| formula | case | method | remark | result |
|---|---|---|---|---|
| interstitial H near the interface of SiO2 on Si(001) under 1.5% biaxial tension | amorphous SiO<sub>2</sub> layer, 0.4 Å away from interface 1, bonded to 1 silicon when the charge is +1 and to 1 hydrogen when it is -1 | HSE06 | one site in one model | total spin magnetization in charge state +1 0.00 μB; minimum bond length at the H atom (H–Si bond), charge state +1 1.466 Å; IAO partial charge on H (charge state +1) -0.11 e |
| P on As's site in free-standing monolayer arsenene (buckled honeycomb) | - | HSE06 | such sites, shapes and spins missed their lab check | spin magnetic moment per supercell, charge state 0 0.0 μB; distance from P to the nearest As atom, charge state q = 0 2.37 Å; Bader charge of the P atom in charge state 0 -0.24 e |
| H adatom on free-standing monolayer 2H-MoTe<sub>2</sub> | - | HSE06 | the same atoms are lower as another defect; such sites, shapes and spins missed their lab check | spin magnetic moment per supercell, charge state +1 0.0 μB; distance from H to the nearest Mo atom, charge state q = +1 1.73 Å; H atom height h relative to the outer atomic plane of the sheet at charge +1 0.03 Å; Bader charge of the H atom in charge state +1 -0.21 e; spin magnetic moment per supercell, charge state 0 1 μB; distance from H to the nearest Mo atom, charge state q = 0 1.72 Å |
| O vacancy with 2 added H atoms near the amorphous Al<sub>2</sub>O<sub>3</sub>/amorphous In<sub>3</sub>GaZn<sub>2</sub>O<sub>8</sub> interface | distance from interface 1 into the amorphous Al<sub>2</sub>O<sub>3</sub>: 5.2 Å | HSE06 | one site in one model | total spin magnetization in charge state +2 0.00 μB |
| one NO molecule on free-standing monolayer h-BN with a four-atom hole (one N and its three neighbours) whose 6 rim atoms are replaced by O | in its physisorption well on the way in | HSE06-D3(BJ) on r2SCAN+rVV10 geometries | - | total spin magnetic moment 1 μB; computed gap between the highest occupied and lowest unoccupied states at Γ for a sheet supercell of 68 atoms 2.89 eV |
| an O vacancy near the interface of amorphous Al2O3 on amorphous InGaZn4O7 | 2.1 Å into the amorphous Al2O3 from interface 2, at a site bonded to 3 Al | HSE06 | one site in one model | total spin magnetization in charge state +1 1 μB; minimum Al–Al distance across the vacancy (q = +1) 2.92 Å; highest Hirshfeld atomic spin density, on Al, q = +1 0.34 μB |
| C_Si near the interface of SiO<sub>2</sub> with the polar (0001) and (000-1) faces of 4H-SiC | SiO<sub>2</sub> on carbon-face (000-1) 4H-SiC, site in the SiC 1.4 Å away from interface 2, with 4 nearest-neighbour C | HSE06 | one site in one model | total spin magnetization in charge state +1 1 μB; length of the shortest bond formed by the C atom, with C, in the +1 charge state 1.518 Å; IAO partial charge on C (charge state +1) 0.18 e; highest Hirshfeld atomic spin density, on C, q = +1 0.43 μB |
| a Si dangling bond (backed by two Si and one O) near the interface of HfO2/SiO2 on Si(001) (model 2) | 0.6 Å into the Si from interface 4, the lower (001) face of Si against SiO2 | HSE06 | one site in one model | total spin magnetization in charge state -1 0.00 μB; minimum bond length at the Si atom (Si–O bond), charge state -1 1.712 Å; IAO partial charge on Si (charge state -1) 0.22 e |
| O_i point defect near the interface of a-HfO<sub>2</sub> on a-InGaZn<sub>4</sub>O<sub>7</sub> | 0.5 Å into the amorphous InGaZn4O7 from interface 1, bonded to 1 Ga + 1 Hf + 1 O at charge 0, bonded to 1 Ga + 1 Hf + 2 Zn at charge -2 | HSE06 | one site in one model | total spin magnetization in charge state 0 0.00 μB; length of the shortest bond formed by the O atom, with O, in the 0 charge state 1.448 Å; IAO partial charge on O (charge state 0) -0.48 e |
| Si vacancy close to the SiO<sub>2</sub>/strained Si<sub>0.75</sub>Ge<sub>0.25</sub>(001) interface (in-plane lattice constant of Si) | 4.8 Å from interface 2 on the Si<sub>0.75</sub>Ge<sub>0.25</sub> side, at a site with 1 Ge and 3 Si nearest neighbours | HSE06 | one site in one model | total spin magnetization in charge state -1 1 μB; d<sub>min</sub>(Si-Ge) across the vacancy, q = -1 2.65 Å; highest Hirshfeld atomic spin density, on Si, q = -1 0.36 μB |
| interstitial H near the interface of pseudomorphic Si0.75Ge0.25 on Si(001) | 4.1 Å into the Si from interface 1, bonded to 2 Si at charge +1, bonded to 1 Si at charge -1 | HSE06 | one site in one model; its depth differs with its charge | total spin magnetization in charge state +1 0.00 μB; minimum bond length at the H atom (H–Si bond), charge state +1 1.587 Å; IAO partial charge on H (charge state +1) -0.14 e |
| interstitial H near the interface of amorphous HfO2 on amorphous InGa3Zn2O8 | 0.9 Å into the amorphous InGa3Zn2O8 from interface 1, bonded to 1 O at charge +1, bonded to 1 O at charge -1 | HSE06 | one site in one model; the H stays a proton, with its electrons on the stack's own atoms | total spin magnetization in charge state 0 1 μB; minimum bond length at the H atom (H–O bond), charge state 0 0.972 Å; IAO partial charge on H (charge state 0) 0.36 e; highest Hirshfeld atomic spin density, on In, q = 0 0.34 μB |
| an adatom of B on free-standing monolayer 2H-WSe2 | - | HSE06 | the same atoms are lower as another defect; such sites, shapes and spins missed their lab check | spin magnetic moment per supercell, charge state +1 0.0 μB; distance from B to the nearest Se atom, charge state q = +1 1.99 Å; B atom height h relative to the outer atomic plane of the sheet at charge +1 0.36 Å; Bader charge of the B atom in charge state +1 0.48 e; spin magnetic moment per supercell, charge state 0 1 μB; distance from B to the nearest Se atom, charge state q = 0 1.97 Å |
| single W vacancy in suspended monolayer 2H-WS<sub>2</sub> subjected to 4% equibiaxial tension | - | HSE06 | such sites, shapes and spins missed their lab check | spin magnetic moment per supercell, charge state 0 0.0 μB; spin magnetic moment per supercell, charge state -1 1 μB; spin magnetic moment per supercell, charge state -2 2 μB |
| H_i point defect near the interface of a-Al<sub>2</sub>O<sub>3</sub> on a-InGaZnO<sub>4</sub> | amorphous InGaZnO<sub>4</sub> layer, 2.2 Å away from interface 2, bonded to 1 oxygen when the charge is +1 and to 1 indium when it is -1 | HSE06 | one site in one model | total spin magnetization in charge state -1 0.00 μB; minimum bond length at the H atom (H–In bond), charge state -1 1.786 Å; IAO partial charge on H (charge state -1) -0.22 e |
| a Si dangling bond (backed by two Ge and one Si) with Al in place of the Si near the interface of HfO2/SiO2 on Si0.75Ge0.25(001) strained to Si | 0.6 Å into the Si0.75Ge0.25 from interface 4, the lower (001) face of Si0.75Ge0.25 against SiO2 | HSE06 | one site in one model | total spin magnetization in charge state -1 1 μB; minimum bond length at the Al atom (Al–Ge bond), charge state -1 2.432 Å; IAO partial charge on Al (charge state -1) -0.06 e; highest Hirshfeld atomic spin density, on Al, q = -1 0.45 μB |